DFT results

MgHgO2 [C2/c]
functional: PBEsol
remark: without LO-TO splitting
highest phonon wavenumber at q = 0 (without LO–TO splitting): 630 1/cm

hexagonal Pd₆SiSb₂ [P6̄2m, No. 189]
functional: MACE-MPA-0 (machine-learned potential)
remark: without LO-TO splitting
highest phonon wavenumber at q = 0 (without LO–TO splitting): 310 1/cm

tetragonal IrRuSrSi₂ [I4̄m2, No. 119]
functional: PBEsol
remark: without LO-TO splitting
highest phonon wavenumber at q = 0 (without LO–TO splitting): 385 1/cm

cubic Ir₂Ba [P4₃32, No. 212]
functional: SevenNet-l3i5 (machine-learned potential)
remark: without LO-TO splitting
highest phonon wavenumber at q = 0 (without LO–TO splitting): 232 1/cm

tetragonal CrW₈ [I4/mmm, No. 139]
functional: PET-OMat-S (machine-learned potential)
remark: without LO-TO splitting
highest phonon wavenumber at q = 0 (without LO–TO splitting): 253 1/cm

monoclinic Ni₆PdFe₃ [P2₁/m, No. 11]
functional: PET-OMat-S (machine-learned potential)
remark: without LO-TO splitting
highest phonon wavenumber at q = 0 (without LO–TO splitting): 272 1/cm

Fe5Pt3PdNi [P4mm]
functional: SevenNet-l3i5 (machine-learned potential)
remark: without LO-TO splitting
highest phonon wavenumber at q = 0 (without LO–TO splitting): 334 1/cm

hexagonal Ti₄C₂AsP [P6̄m2, No. 187]
functional: PET-OMat-S (machine-learned potential)
remark: without LO-TO splitting
highest phonon wavenumber at q = 0 (without LO–TO splitting): 567 1/cm

orthorhombic Ni₂CaO₅ [Pmmn, No. 59]
functional: PBEsol
remark: doubtful; without LO-TO splitting
highest phonon wavenumber at q = 0 (without LO–TO splitting): 791 1/cm

monoclinic TlKS [P2₁/m, No. 11]
functional: SevenNet-0 (machine-learned potential)
remark: without LO-TO splitting
highest phonon wavenumber at q = 0 (without LO–TO splitting): 180 1/cm

tetragonal Al₄CuNiRu₂ [I4mm, No. 107]
functional: PBEsol
remark: without LO-TO splitting
highest phonon wavenumber at q = 0 (without LO–TO splitting): 385 1/cm

LaAgAl4Ge2 [R-3m]
functional: PBEsol
remark: without LO-TO splitting
highest phonon wavenumber at q = 0 (without LO–TO splitting): 283 1/cm